Au2InSn intermetallic (Pmmn, #59) | HSEsol | calculated E_gap: 0.00 eV
KAg2PSe4 (I-42m, #121) | HSE06 hybrid DFT | calculated E_gap: 1.44 eV
SrCa4Mg intermetallic, (110) film, about 8 Å thick (on the ordered crystal's own axes) | rMS-RPBEl | calculated E_gap: 0.00 eV
RuPtNiAl3 intermetallic (P4mm, #99) | HISS | calculated E_gap: 0.00 eV
LaFeSi2 (lanthanum iron silicide) (P21/m, #11) | r2SCAN meta-GGA | calculated E_gap: 0.00 eV
Ba2IrO3 (barium iridium oxide) (Immm, #71), (100) slab, 7.7 Å film | DFT-LDA | calculated E_gap: 0.00 eV
Ni5Cu intermetallic (P-6m2, #187) | r2SCAN meta-GGA | calculated E_gap: 0.00 eV
W4Mo4SeSTe14 (P1, #1) | M05 | calculated E_gap: 1.82 eV
SrZn2 intermetallic, (10-11) film, about 14 Å thick, with Eu for the outermost Sr | HSE06 hybrid DFT | calculated E_gap: 0.00 eV
HgS (mercury(II) sulfide) (Pmn21, #31) | DFT-LDA | calculated E_gap: 0.56 eV; vs experimental value: HgS (cinnabar (alpha), P3121): band gap 2.1 eV (direct)
MgZrAg, (110) film, about 12 Å thick (on the ordered crystal's own axes), with Zn for the outermost Ag | HSE06 hybrid DFT | calculated E_gap: 0.00 eV
CeRu4Sn6 intermetallic (I-42m, #121) | HISS+SOC (remark: doubtful: the gap is so narrow that the bands may be crossed or inverted) | calculated E_gap: 0.11 eV
Ta5Pt (C2/m), (100) surface, 14.4 Å film | HISS | calculated E_gap: 0.00 eV
FeNiSe4 (iron nickel selenide) (C2/m, #12), sheet, 2 layers | HSE06 hybrid DFT | calculated E_gap: 0.00 eV
Pt6Ni5P (Immm), (010) surface, 10.4 Å film | HSE06 hybrid DFT | calculated E_gap: 0.00 eV
Ag2Pt2AlGa intermetallic (Pm, #6) | HISS+SOC | calculated E_gap: 0.00 eV
Y2PtIn intermetallic (P4/mmm, #123) | optB88-vdW | calculated E_gap: 0.00 eV
Fe2Pt2Pd5 intermetallic (C2/m, #12), (001) slab, 7.8 Å film | DFT (PBEsol) | calculated E_gap: 0.00 eV
Ca3YHf2As6 (calcium yttrium hafnium arsenide) (C2/m, #12) | r2SCAN meta-GGA | calculated E_gap: 0.00 eV
La5CoAu2 intermetallic (Pbam, #55), (010) slab, 18.6 Å film | HSE06 hybrid DFT | calculated E_gap: 0.00 eV
Bi2SO6(001) surface (C2/c, #15), 7.8 Å film | DFT (PBEsol) | calculated E_gap: 3.21 eV
CrAl2 intermetallic, (001) film, about 12 Å thick | HSEsol | calculated E_gap: 0.00 eV
MoNi7 intermetallic (Amm2, #38) | LDA (VWN) | calculated E_gap: 0.00 eV
NiGa3 intermetallic (P42/mnm, #136) | SCAN+rVV10 | calculated E_gap: 0.00 eV